Relaxed structures from a DFT study of interstitial C near the interface of nitrided SiO2 on 4H-SiC(11-20)

They can include metastable forms and reference structures, such as a clean host or a free molecule. Learned potentials proposed many of the starting structures, and made any amorphous part.

A periodic cell (C69H4N12O60Si107, charge +1, net moment 1 μB), relaxed in r2SCAN:
252
Lattice="10.6618 0 0 0 10.0772 0 0.2082 1.0451 27.3764" pbc="T T T"
Si 2.624 0.138 0.596
C 2.71 2.108 0.561
Si 8.008 0.387 0.741
Si 0.93 2.856 0.661
Si 9.94 5.369 0.72
Si 6.188 7.803 0.713
C 6.297 9.675 0.7
Si 6.259 2.839 0.783
Si 4.58 5.273 0.782
Si 0.929 7.815 0.79
N 0.994 9.58 0.849
N 7.847 2.138 0.907
N 0.863 4.622 0.856
N 6.205 4.592 0.893
N 4.614 7.024 0.901
N 10.001 7.12 0.908
C 0.032 2.109 2.149
C 8.923 4.651 2.14
C 7.196 7.158 2.148
C 3.611 9.642 2.123
Si 0.068 0.22 2.178
Si 5.368 0.249 2.202
C 5.339 2.132 2.242
Si 3.575 2.728 2.208
Si 8.902 2.761 2.186
C 3.575 4.625 2.218
Si 1.812 5.255 2.211
Si 7.154 5.27 2.202
C 1.869 7.136 2.232
Si 3.639 7.737 2.212
Si 8.97 7.787 2.19
C 8.954 9.687 2.163
Si 2.712 0.206 3.713
Si 8.06 0.237 3.741
C 2.686 2.105 3.729
Si 0.911 2.739 3.733
Si 9.814 5.271 3.739
Si 6.29 7.788 3.735
C 0.932 9.673 3.742
C 6.278 9.68 3.728
C 8.054 2.139 3.753
Si 6.263 2.756 3.765
C 0.927 4.632 3.752
C 6.276 4.649 3.759
Si 4.487 5.262 3.765
C 4.511 7.163 3.766
C 9.823 7.172 3.754
Si 0.95 7.781 3.763
Si 0.053 0.231 5.286
Si 5.387 0.231 5.274
C 0.042 2.124 5.28
C 5.374 2.126 5.289
Si 3.594 2.743 5.278
Si 8.931 2.753 5.293
C 3.597 4.632 5.291
C 8.931 4.642 5.278
Si 1.821 5.265 5.289
Si 7.157 5.275 5.292
C 1.836 7.161 5.292
C 7.168 7.169 5.275
Si 3.613 7.788 5.292
Si 8.942 7.793 5.289
C 3.607 9.677 5.264
C 8.938 9.681 5.279
C 2.71 2.128 6.821
C 8.041 2.132 6.829
Si 0.934 2.752 6.819
Si 6.264 2.756 6.824
C 0.936 4.64 6.824
C 6.268 4.645 6.827
Si 4.491 5.272 6.826
Si 9.824 5.276 6.818
C 4.498 7.168 6.829
C 9.831 7.169 6.822
Si 0.945 7.792 6.824
Si 6.274 7.795 6.813
C 0.942 9.68 6.826
C 6.271 9.683 6.813
Si 2.716 10.312 6.814
Si 8.048 10.315 6.819
C 7.167 7.174 8.346
Si 5.383 10.319 8.349
C 5.375 2.135 8.356
C 10.708 2.131 8.358
Si 3.6 2.758 8.363
Si 8.932 2.757 8.365
C 3.602 4.646 8.362
C 8.934 4.645 8.356
Si 1.826 5.277 8.357
Si 7.16 5.281 8.358
C 1.836 7.171 8.355
Si 3.61 7.798 8.364
Si 8.942 7.796 8.354
C 3.606 9.687 8.358
C 8.94 9.685 8.357
Si 10.716 10.316 8.368
C 2.708 2.137 9.911
C 8.038 2.137 9.906
Si 0.929 2.756 9.896
Si 6.262 2.765 9.889
C 0.935 4.645 9.894
C 6.269 4.653 9.896
Si 4.495 5.283 9.893
Si 9.821 5.277 9.891
C 4.507 7.18 9.903
C 9.837 7.172 9.887
Si 0.953 7.796 9.888
Si 6.283 7.803 9.881
C 0.945 9.685 9.918
C 6.275 9.691 9.881
Si 2.72 10.318 9.905
Si 8.052 10.32 9.894
C 10.702 2.135 11.433
C 5.378 2.153 11.424
Si 3.591 2.771 11.45
C 8.92 4.645 11.435
C 3.616 4.662 11.433
Si 1.832 5.274 11.42
Si 7.148 5.291 11.43
C 1.849 7.18 11.414
C 7.176 7.188 11.412
Si 3.629 7.805 11.444
Si 8.964 7.805 11.418
C 8.94 9.696 11.436
Si 5.395 10.329 11.411
Si 8.917 2.751 11.452
C 3.61 9.701 11.455
Si 10.717 10.315 11.464
Si 9.843 5.292 12.936
C 8.013 2.131 13.031
C 2.665 2.153 13.037
Si 0.89 2.736 12.994
Si 6.247 2.778 12.976
C 0.931 4.637 12.968
C 6.261 4.669 13.015
Si 4.479 5.298 12.991
C 4.553 7.18 13.015
C 9.89 7.178 12.953
Si 0.997 7.797 12.968
Si 6.318 7.808 12.967
C 6.291 9.701 12.955
Si 2.71 10.346 13.002
Si 8.066 10.305 12.998
C 0.954 9.686 13.069
N 2.014 7.117 14.245
N 10.568 2.028 14.303
N 5.227 2.152 14.267
N 3.492 4.636 14.313
N 7.324 7.156 14.268
N 9.009 9.59 14.34
Si 1.881 5.379 14.401
Si 7.24 5.399 14.447
Si 8.938 7.827 14.425
Si 5.359 10.465 14.38
Si 8.983 2.777 14.516
Si 3.641 2.883 14.46
C 8.989 4.676 14.515
Si 3.592 7.833 14.474
C 3.657 9.699 14.487
Si 10.588 10.358 14.52
H 3.14 10.053 15.39
O 6.377 10.133 15.594
O 0.912 5.155 15.723
O 9.634 7.109 15.747
H 8.414 2.291 15.793
O 6.478 4.991 15.818
Si 9.969 5.495 15.867
O 4.194 7.349 15.916
O 3.136 2.543 15.998
O 0.422 9.985 16.055
O 4.175 4.712 17.133
Si 5.753 5.093 17.231
Si 6.452 10.04 17.172
O 9.499 4.985 17.346
Si 3.377 3.338 17.399
Si 4.652 7.652 17.424
O 5.177 9.167 17.644
O 7.801 9.313 17.652
Si 0.554 10.144 17.654
O 6.508 1.435 17.793
O 5.816 6.599 17.817
O 0.328 1.599 18.108
O 1.977 3.631 18.134
O 2.061 9.738 18.113
O 6.436 4.04 18.245
O 4.274 2.499 18.472
O 3.408 7.517 18.465
O 10.175 9.271 18.572
Si 5.878 2.595 18.694
Si 9.866 5.077 18.896
Si 0.98 2.74 19.029
O 0.392 6.222 19.047
Si 8.618 9.359 19.034
Si 2.799 8.812 19.206
O 10.444 3.706 19.523
O 8.639 5.53 19.854
O 8.159 8.101 19.935
O 8.296 10.661 19.95
O 3.937 9.55 20.06
O 6.326 2.384 20.221
O 1.794 2.159 20.305
O 1.655 8.307 20.264
Si 0.725 7.041 20.367
Si 8.552 6.831 20.82
Si 7.214 1.254 20.957
O 1.839 6.011 21.301
O 10.109 7.133 21.328
Si 4.555 9.906 21.509
O 6.146 10.214 21.468
Si 2.289 1.838 21.795
O 3.749 1.167 21.949
O 8.047 1.975 22.145
O 7.577 6.618 22.067
C 1.571 5.491 22.364
O 1.177 0.877 22.479
O 4.288 8.657 22.508
O 2.395 3.219 22.691
O 9.636 4.119 22.684
O 6.965 4.233 22.952
Si 8.263 3.269 23.081
Si 6.847 5.818 23.295
Si 10.752 4.98 23.469
O 5.312 6.354 23.473
Si 4.938 7.925 23.804
O 6.395 8.559 24.027
O 10.223 6.336 24.094
Si 1.017 10.709 24.077
Si 2.236 3.271 24.332
O 10.121 10.75 24.422
O 1.826 9.407 24.529
O 8.556 2.803 24.604
O 0.953 4.228 24.584
O 7.688 5.989 24.675
O 1.786 1.831 24.852
O 8.875 8.274 25.033
O 7.549 10.541 25.006
O 3.551 3.749 25.097
O 4.004 8.201 25.102
Si 8.886 1.339 25.216
Si 9.066 6.682 25.183
Si 7.414 8.954 25.195
Si 2.828 9.105 25.783
Si 4.029 3.983 26.639
O 9.482 6.119 26.626
O 6.889 8.396 26.605
O 3.368 10.436 26.602
O 9.172 1.297 26.79
O 5.584 3.464 26.822
H 0.37 3.563 26.83
O 4.103 5.612 26.841
O 1.889 8.303 26.823
H 5.965 11.073 27.188

A periodic cell (C69H4N12O60Si107), relaxed in r2SCAN:
252
Lattice="10.6618 0 0 0 10.0772 0 0.2082 1.0451 27.3764" pbc="T T T"
Si 2.641 0.187 0.614
C 2.724 2.142 0.562
Si 0.95 2.89 0.635
Si 8.015 0.409 0.721
Si 9.956 5.392 0.678
Si 6.202 7.822 0.712
C 6.303 9.696 0.702
Si 6.263 2.859 0.778
Si 4.587 5.293 0.777
Si 0.935 7.856 0.762
N 7.849 2.159 0.907
N 6.21 4.612 0.895
N 0.881 4.652 0.853
N 4.626 7.046 0.904
N 10.011 7.144 0.894
N 1.009 9.618 0.851
C 0.04 2.134 2.13
C 8.935 4.673 2.12
C 3.62 9.666 2.137
Si 0.075 0.246 2.171
Si 5.377 0.268 2.202
C 5.347 2.151 2.243
Si 3.583 2.752 2.202
Si 8.91 2.783 2.173
C 3.584 4.648 2.221
Si 1.821 5.279 2.204
Si 7.164 5.288 2.196
C 1.875 7.161 2.211
C 7.205 7.176 2.154
Si 3.647 7.759 2.208
Si 8.98 7.803 2.178
C 8.963 9.706 2.153
Si 2.719 0.221 3.716
Si 8.07 0.25 3.734
C 2.693 2.121 3.727
C 8.064 2.153 3.749
Si 0.918 2.755 3.722
C 0.934 4.648 3.748
Si 9.821 5.285 3.726
C 9.83 7.186 3.748
Si 6.298 7.8 3.734
C 0.938 9.69 3.74
C 6.287 9.693 3.73
Si 6.271 2.769 3.763
C 6.285 4.662 3.759
Si 4.495 5.276 3.763
C 4.516 7.177 3.766
Si 0.957 7.796 3.751
Si 0.06 0.238 5.284
Si 5.394 0.238 5.275
C 0.05 2.132 5.276
C 5.381 2.133 5.289
Si 3.599 2.75 5.277
Si 8.938 2.76 5.29
C 3.603 4.64 5.292
C 8.938 4.65 5.274
Si 1.825 5.272 5.287
Si 7.163 5.282 5.292
C 1.84 7.17 5.287
C 7.174 7.176 5.278
Si 3.619 7.796 5.292
Si 8.949 7.799 5.286
C 3.613 9.685 5.268
C 8.945 9.688 5.278
C 2.716 2.128 6.822
C 8.047 2.133 6.83
Si 0.939 2.752 6.82
Si 6.269 2.756 6.826
C 0.94 4.641 6.826
C 6.273 4.645 6.829
Si 4.495 5.272 6.829
Si 9.828 5.276 6.82
C 4.502 7.168 6.83
C 9.834 7.17 6.823
Si 0.949 7.792 6.823
Si 6.279 7.795 6.816
C 0.946 9.681 6.829
C 6.276 9.683 6.815
Si 2.721 10.312 6.818
Si 8.054 10.315 6.821
C 5.38 2.129 8.358
C 10.713 2.125 8.362
Si 8.936 2.75 8.372
Si 3.603 2.751 8.368
C 3.605 4.64 8.365
C 8.938 4.639 8.362
Si 1.828 5.269 8.363
Si 7.162 5.273 8.364
C 1.837 7.164 8.355
C 7.169 7.167 8.35
Si 3.613 7.79 8.368
Si 8.945 7.789 8.359
C 3.609 9.68 8.362
C 8.943 9.679 8.362
Si 5.387 10.312 8.353
Si 10.719 10.308 8.374
C 2.711 2.123 9.915
C 8.043 2.124 9.915
Si 0.931 2.741 9.909
Si 6.265 2.751 9.896
C 0.937 4.63 9.901
C 6.272 4.64 9.901
Si 4.497 5.269 9.901
Si 9.822 5.263 9.906
C 4.508 7.166 9.907
C 9.837 7.159 9.892
Si 0.954 7.782 9.894
Si 6.285 7.789 9.889
C 0.946 9.672 9.925
C 6.277 9.677 9.883
Si 2.722 10.304 9.912
Si 8.055 10.307 9.904
C 5.382 2.133 11.428
C 10.703 2.113 11.448
C 3.617 4.641 11.439
Si 1.83 5.251 11.434
Si 7.149 5.27 11.443
C 1.847 7.158 11.416
C 7.175 7.167 11.42
Si 8.962 7.784 11.43
C 8.938 9.676 11.447
Si 5.398 10.308 11.417
Si 3.592 2.749 11.46
Si 8.919 2.731 11.469
C 8.923 4.626 11.454
Si 3.629 7.783 11.452
C 3.61 9.68 11.458
Si 10.715 10.293 11.48
C 2.665 2.124 13.04
C 8.021 2.109 13.05
Si 0.889 2.699 13.02
Si 6.251 2.752 12.987
C 0.927 4.604 12.983
C 6.266 4.642 13.021
Si 4.48 5.27 13.002
Si 9.841 5.264 12.971
C 4.551 7.153 13.02
C 9.884 7.152 12.962
Si 0.991 7.769 12.973
Si 6.317 7.779 12.981
C 6.292 9.675 12.957
Si 2.701 10.316 13.007
Si 8.071 10.281 13.019
C 0.947 9.656 13.08
N 2.006 7.083 14.235
N 10.578 1.976 14.341
N 5.223 2.118 14.263
N 3.49 4.602 14.316
N 7.321 7.118 14.281
Si 1.88 5.349 14.414
Si 8.934 7.798 14.443
N 9.008 9.56 14.359
Si 5.337 10.43 14.374
Si 3.64 2.849 14.471
Si 7.236 5.359 14.475
Si 3.58 7.797 14.482
C 3.641 9.662 14.483
Si 8.993 2.742 14.551
C 8.997 4.649 14.568
Si 10.605 10.296 14.579
H 3.133 10.021 15.388
O 6.31 10.06 15.596
O 0.922 5.137 15.737
H 8.409 2.243 15.816
O 6.438 4.907 15.807
O 9.645 7.095 15.753
Si 9.985 5.488 15.938
O 4.146 7.269 15.91
O 3.132 2.481 15.993
O 0.461 9.82 16.086
O 4.122 4.635 17.131
Si 5.709 4.999 17.228
Si 6.324 9.944 17.177
Si 3.294 3.277 17.415
Si 4.577 7.523 17.445
O 9.578 5.082 17.451
O 5.056 9.055 17.633
O 7.701 9.257 17.593
Si 0.514 9.856 17.73
O 6.34 1.337 17.792
O 5.798 6.511 17.781
O 0.409 1.33 18.125
O 1.841 3.517 18.055
O 6.384 3.929 18.225
O 1.887 9.277 18.364
O 4.173 2.474 18.528
O 3.36 7.201 18.463
O 10.016 9.052 18.538
Si 5.787 2.512 18.72
Si 0.899 2.584 18.99
Si 9.847 4.926 19.038
Si 8.474 9.21 19.001
O 10.217 3.39 19.387
Si 2.684 8.324 19.415
O 0.461 5.806 19.527
O 7.83 7.96 19.794
O 8.572 5.426 19.916
O 8.242 10.53 19.925
O 3.937 9.097 20.087
O 6.278 2.28 20.225
O 1.788 2.15 20.264
O 1.769 7.712 20.616
O 4.758 5.078 20.679
C 3.648 5.232 20.798
Si 8.385 6.809 20.766
Si 0.619 6.6 20.948
Si 7.197 1.159 20.952
O 9.85 7.355 21.222
O 6.14 10.087 21.442
Si 4.565 9.665 21.457
O 3.718 0.92 21.739
Si 2.367 1.773 21.707
O 7.421 6.594 22.037
O 8.073 1.943 22.078
O 1.165 0.983 22.46
O 2.795 3.074 22.578
O 9.723 4.137 22.561
O 4.318 8.515 22.566
O 7.037 4.187 22.942
Si 0.211 5.285 22.945
Si 8.382 3.267 22.982
Si 6.849 5.757 23.313
O 5.316 6.265 23.623
O 1.399 4.726 23.899
Si 4.961 7.85 23.884
O 10.207 6.354 23.955
Si 2.358 3.458 24.088
O 6.412 8.509 24.07
Si 1.036 10.91 24.065
O 8.673 2.769 24.506
O 2.009 9.718 24.52
O 10.173 10.671 24.471
O 1.54 2.22 24.743
O 7.723 5.955 24.67
O 8.907 8.241 25.045
O 7.59 10.516 24.993
O 3.591 3.767 25.074
Si 9.13 6.641 25.099
Si 8.926 1.325 25.178
O 4.025 8.23 25.163
Si 7.459 8.927 25.198
Si 2.883 9.214 25.778
Si 4.037 4.003 26.608
O 9.566 6.117 26.57
O 6.93 8.408 26.629
O 3.425 10.52 26.636
O 9.167 1.337 26.771
O 5.591 3.483 26.823
H 0.42 3.636 26.769
O 4.109 5.63 26.843
O 1.88 8.411 26.767
H 5.969 11.085 27.188

A periodic cell (C69H4N12O60Si107, charge +2), relaxed in HSE06:
252
Lattice="10.6618 0 0 0 10.0772 0 0.2082 1.0451 27.3764" pbc="T T T"
Si 2.627 0.157 0.629
C 2.72 2.118 0.586
Si 0.947 2.872 0.678
Si 9.955 5.385 0.723
Si 6.19 7.807 0.74
C 6.3 9.678 0.723
Si 8.007 0.391 0.77
Si 6.27 2.842 0.815
Si 4.591 5.273 0.804
Si 0.934 7.832 0.807
N 7.854 2.139 0.927
N 0.872 4.634 0.866
N 6.214 4.594 0.911
N 4.622 7.025 0.918
N 10.009 7.129 0.92
N 1.001 9.594 0.87
C 8.932 4.657 2.136
C 3.619 9.646 2.138
Si 0.075 0.227 2.197
Si 5.374 0.252 2.224
C 0.04 2.116 2.153
Si 3.583 2.734 2.23
Si 8.911 2.765 2.2
C 3.581 4.629 2.233
Si 1.819 5.262 2.224
Si 7.162 5.273 2.218
C 1.877 7.141 2.237
C 7.206 7.16 2.162
Si 3.647 7.739 2.228
Si 8.979 7.79 2.206
C 8.963 9.69 2.177
C 5.345 2.134 2.262
Si 2.718 0.208 3.726
C 2.691 2.106 3.74
Si 0.918 2.742 3.741
Si 9.823 5.274 3.741
Si 6.299 7.789 3.746
C 6.287 9.68 3.741
Si 8.068 0.24 3.754
C 8.062 2.141 3.763
Si 6.272 2.758 3.779
C 0.935 4.634 3.759
C 6.285 4.651 3.769
Si 4.496 5.265 3.776
C 4.52 7.164 3.776
C 9.833 7.174 3.762
Si 0.958 7.784 3.772
C 0.94 9.676 3.754
Si 0.06 0.231 5.295
Si 5.394 0.231 5.282
C 0.049 2.124 5.285
C 5.38 2.125 5.296
Si 3.601 2.742 5.285
Si 8.94 2.753 5.299
C 3.605 4.631 5.296
C 8.94 4.642 5.279
Si 1.83 5.265 5.294
Si 7.167 5.276 5.298
C 1.845 7.161 5.296
C 7.179 7.168 5.281
Si 3.622 7.788 5.3
Si 8.951 7.792 5.296
C 3.616 9.676 5.271
C 8.947 9.68 5.287
C 2.716 2.125 6.824
C 8.048 2.129 6.831
Si 0.942 2.75 6.821
Si 6.272 2.754 6.826
C 0.943 4.638 6.826
C 6.276 4.642 6.828
Si 4.5 5.27 6.828
Si 9.834 5.273 6.817
C 4.508 7.165 6.832
C 9.841 7.166 6.824
Si 0.954 7.789 6.827
Si 6.283 7.792 6.815
C 0.95 9.678 6.833
C 6.28 9.679 6.816
Si 2.723 10.309 6.818
Si 8.055 10.313 6.822
C 7.177 7.168 8.344
Si 5.389 10.315 8.346
C 5.381 2.13 8.352
C 10.715 2.126 8.358
Si 3.607 2.753 8.359
Si 8.94 2.752 8.362
C 3.609 4.641 8.36
C 8.941 4.64 8.353
Si 1.835 5.272 8.355
Si 7.169 5.276 8.354
C 1.846 7.166 8.356
Si 3.619 7.793 8.362
Si 8.951 7.791 8.352
C 3.614 9.682 8.358
C 8.948 9.68 8.358
Si 10.722 10.311 8.37
C 2.713 2.129 9.905
C 8.045 2.129 9.901
Si 0.937 2.749 9.891
Si 6.27 2.758 9.877
C 0.942 4.638 9.891
C 6.276 4.646 9.889
Si 4.504 5.277 9.885
Si 9.829 5.27 9.883
C 4.517 7.173 9.899
C 9.848 7.164 9.883
Si 0.962 7.789 9.885
Si 6.292 7.796 9.873
C 0.953 9.678 9.923
C 6.283 9.683 9.875
Si 2.727 10.312 9.899
Si 8.059 10.314 9.887
C 5.383 2.143 11.408
C 10.707 2.124 11.429
Si 8.924 2.742 11.44
Si 3.597 2.762 11.434
C 8.927 4.636 11.427
C 3.622 4.653 11.424
Si 1.839 5.266 11.412
Si 7.156 5.283 11.416
C 1.858 7.172 11.413
C 7.189 7.178 11.402
Si 3.637 7.796 11.434
Si 8.974 7.795 11.408
C 3.616 9.692 11.448
C 8.949 9.686 11.431
Si 5.401 10.32 11.396
Si 10.723 10.306 11.463
Si 6.256 2.77 12.948
Si 9.85 5.281 12.92
C 9.903 7.166 12.945
Si 6.328 7.794 12.947
C 6.3 9.688 12.937
C 2.668 2.142 13.017
C 8.02 2.12 13.017
Si 0.896 2.724 12.981
C 0.936 4.625 12.961
C 6.266 4.659 12.998
Si 4.483 5.286 12.974
C 4.564 7.168 13.002
Si 1.011 7.784 12.964
Si 2.719 10.338 12.988
Si 8.072 10.294 12.979
C 0.961 9.675 13.089
N 5.235 2.145 14.233
N 2.034 7.107 14.244
N 10.572 2.013 14.302
N 3.496 4.622 14.301
N 7.329 7.14 14.255
N 9.007 9.572 14.33
Si 5.366 10.466 14.341
Si 3.654 2.87 14.42
Si 1.888 5.369 14.387
Si 7.241 5.384 14.427
Si 8.941 7.806 14.402
Si 8.985 2.769 14.494
C 8.991 4.666 14.499
Si 3.612 7.827 14.452
C 3.671 9.693 14.47
Si 10.567 10.353 14.516
H 3.161 10.052 15.371
O 6.397 10.168 15.562
O 0.91 5.156 15.709
O 9.629 7.101 15.739
H 8.423 2.287 15.777
O 6.475 4.963 15.797
Si 9.968 5.485 15.844
O 4.249 7.382 15.898
O 3.175 2.49 15.957
O 0.307 10.014 16.144
O 4.166 4.667 17.125
Si 6.54 10.079 17.119
Si 5.744 5.056 17.202
O 9.492 4.977 17.332
Si 3.391 3.275 17.355
Si 4.732 7.656 17.395
O 7.993 9.482 17.568
O 5.367 9.12 17.666
Si 0.562 10.174 17.697
O 6.548 1.439 17.804
O 5.829 6.551 17.803
O 1.95 3.484 18.035
O 2.04 9.734 18.134
O 6.427 4.026 18.241
O 0.2 1.517 18.341
O 4.283 2.458 18.449
O 3.468 7.566 18.415
Si 5.879 2.586 18.687
O 10.197 9.089 18.818
Si 9.873 5.183 18.864
O 0.248 6.466 18.916
Si 0.971 2.762 19.067
Si 8.479 9.353 19.073
Si 2.85 8.806 19.206
O 10.548 3.867 19.522
Si 0.223 7.803 19.789
O 7.836 8.054 19.758
O 8.654 5.566 19.874
O 8.287 10.614 20.037
O 3.971 9.551 20.055
O 6.323 2.372 20.217
O 1.668 8.298 20.216
O 1.811 2.237 20.34
Si 8.41 6.905 20.746
Si 7.185 1.27 21.006
O 9.919 7.545 21.058
O 2.15 5.81 21.362
Si 4.547 9.9 21.525
O 6.133 10.229 21.515
Si 2.305 1.879 21.822
O 3.73 1.146 21.95
C 1.313 5.532 22.035
O 7.543 6.665 22.054
O 8.029 2.011 22.162
O 1.15 0.973 22.499
O 4.277 8.642 22.497
O 2.493 3.245 22.702
O 9.662 4.085 22.749
O 6.98 4.285 22.945
Si 8.235 3.286 23.121
Si 6.83 5.865 23.303
Si 10.696 5.034 23.494
O 5.292 6.375 23.487
Si 4.908 7.945 23.823
O 10.156 6.413 24.004
O 6.362 8.576 24.049
Si 0.959 10.821 24.099
Si 2.303 3.349 24.322
O 1.183 4.534 24.45
O 10.057 10.787 24.403
O 8.505 2.827 24.639
O 1.819 9.559 24.551
O 7.685 6.033 24.669
O 1.607 2.021 24.861
O 8.845 8.326 25.031
O 7.498 10.57 25.02
O 3.614 3.715 25.127
O 3.949 8.249 25.087
Si 8.839 1.354 25.241
Si 9.051 6.745 25.183
Si 7.376 8.985 25.218
Si 2.804 9.177 25.794
O 9.54 6.162 26.586
O 6.88 8.41 26.622
O 3.358 10.494 26.607
Si 4.058 3.979 26.68
O 9.151 1.298 26.801
H 0.415 3.602 26.816
O 1.871 8.354 26.813
O 5.606 3.461 26.852
O 4.122 5.606 26.859
H 5.968 11.08 27.214
